When the reaction CH3CH2C(C)O* → CH3CHC(C)O* + H* on Mo(321) is calculated with rev-vdW-DF2, the C-H distance in the transition state (breaking bond) is 1.47 Å, the magnitude of the transition state's imaginary frequency (rigid slab) is 819 cm-1, the net Bader charge on the adsorbate in the transition state is -1.64 e and the zero-point correction to the forward barrier is -0.16 eV. We ran DFT-r2SCAN on interstitial H near the pseudomorphic Al₀.₂₅Ga₀.₇₅N/GaN(0001) interface (2.5 Å into the Al0.25Ga0.75N from interface 1, the Ga face, (0001), of GaN against Al0.25Ga0.75N, bonded to 1 Ga + 1 N at charge +1, bonded to 1 Al + 2 Ga at charge -1) (remark: one site in one model; one charge is only metastable; its depth differs with its charge; the same calculation in HSE06 missed its lab check) and found that its transition level above valence band of GaN (+1/0) is 2.94 eV. When GaAs (F-43m) with O on 3.12% of the As sites (6.9×10²⁰ cm⁻³) (periodic array of neutral dopants, at the undoped r2SCAN lattice, no spin-orbit coupling) is calculated with TASK on r2SCAN geometries (remark: not checked against measurements; its carriers are neither clearly free nor bound), the shift of the valence band edge on doping (aligned at the host's cores) is -0.079 eV, the spectral weight kept by the valence band edge is 92 % and the share of the valence band edge on O is 1.1 %. When the reaction SiH3N(C(CH3)(NCH3))(CH3)* → SiH2N(C(CH3)(NCH3))(CH3)* + H* on Ru(0001) is calculated with RPBE//rev-vdW-DF2 (remark: it probably has a faster way to split; no saddle, as the path falls straight to the products; a reactant or product has no intact minimum), the energy of the proposed path's top relative to the gas-phase reactant is -1.24 eV. When wurtzite AlN with Mg on 25% of the cation sites and Ge on 25% of the cation sites (stress-free, one quasi-random Al24Mg12Ge12N48 cell, single domain) is calculated with DFT-HSE06 (remark: not checked against measurements), the elastic constant C11 is 337 GPa, the elastic constant C12 is 123 GPa, the elastic constant C13 is 98 GPa, the elastic constant C33 is 327 GPa and the elastic constant C44 is 102 GPa. We ran DFT-r2SCAN on interstitial O at the coincidence interface of NiAl(110) with bcc Ta(110) (one impurity atom per 0.70 nm², near-coincidence match of 2:3 surface cells, in-plane rotation 0°, misfit accommodated by straining the tantalum 0.1% and 0.1%) (remark: this method missed its lab check; an idealized interface, with no sites tried inside the Ta; the conductor would break within itself first) and found that its Rice-Wang change in the work of separation per solute atom (negative if embrittling) (solute on the Ta fracture surface) is -0.92 eV and its change in the work of separation per area (solute on the Ta fracture surface) is -0.21 J/m². When tricarbonyl(trimethylenemethane)ruthenium adsorbed on a full inhibitor layer of benzenethiol (bound by PhSH + NH2* → C6H5S* + NH3; 3.4 per nm²), less one molecule per cell, on non-crystalline Si₃N₄ with 4.3 surface NH₂ and 4.3 surface NH per square nanometer (cell footprint 1.16 nm²) is calculated with optB88-vdW//r2SCAN+rVV10 (remark: not checked against measurements; one patch of a glass that a learned potential made; the slab has a lower form), the molecular adsorption energy (negative if bound) is -0.70 eV. We ran r2SCAN on r2SCAN+rVV10 geometries on one He atom in amorphous SiO2 of low density (at one cell's bottleneck, in a ring of 9 Si and 9 O atoms, centred 2.86 Å from the nearest atom of the undisturbed glass, closest contact He to O 2.88 Å) (remark: not checked against measurements; the glass is a bond-switching model) and found that its barrier to permeation (highest point of the easiest path through the glass, relative to the free gas) is 0.02 eV and its barrier to diffusion (highest point of the easiest path through the glass, relative to the lowest site) is 0.02 eV. When the gas-phase reaction Al(CH3CH(CH3)O)(CH3)2 + Si(NH2)4 → Al(CH3CH(CH3)O)(CH3)(NH2) + Si(CH3)(NH2)3 (second reactant: a molecular model of an amino group; surface modeled: silicon nitride) is calculated with PBE0-D3(BJ)//ωB97X-D3(BJ) (remark: not checked against measurements; the pair has a much lower bound form, so the molecule may stay on the site instead), the reaction enthalpy at 298 K is -20.0 kJ/mol. We ran DFT-r2SCAN on polar Pca2₁ ZrO₂ with cation-site fractions of 6.25% Sc and 6.25% Ta (fully relaxed (zero stress), one Zr₂₈Sc₂Ta₂O₆₄ SQS realization, single ferroelectric domain, Voigt axes 1 ∥ long lattice vector and 3 ∥ P counted from fluorite) (remark: not checked against measurements) and found that its piezoelectric constant d33 is -1.8 pm/V, its piezoelectric constant d31 is -4.7 pm/V, its piezoelectric constant d32 is -2.8 pm/V, its piezoelectric constant d15 is -4.2 pm/V, its piezoelectric constant d24 is 8.6 pm/V and its piezoelectric constant d33,f of a clamped film (along c) is -3.95 pm/V. We ran DFT (LDA) on w-GaN:Sc with Sc at 4.17% of cation sites (no applied stress, one SQS realization with cell contents Ga₄₆Sc₂N₄₈) (remark: not checked against measurements) and found that its static permittivity perpendicular to c (at fixed strain) is 9.88 and its static permittivity along c (at fixed strain) is 10.96. When In2O3 (Ia-3) with W on 3.12% of the In sites (9.5×10²⁰ cm⁻³) (periodic array of neutral dopants, site beside 6 O, at the undoped r2SCAN lattice, site symmetry 2, no spin-orbit coupling) is calculated with LAK on r2SCAN geometries (remark: not checked against measurements; another form is close in energy, and other methods may prefer it), the mean energy of the lowest majority-spin W d level in the conduction band (above the valence band edge) is 2.70 eV, the bottom of the lowest majority-spin W d level in the conduction band (above the valence band edge) is 2.65 eV, the top of the lowest majority-spin W d level in the conduction band (above the valence band edge) is 2.78 eV, the filling of the lowest majority-spin W d level in the conduction band is 100 % and the share on W of the lowest majority-spin W d level in the conduction band is 70 %.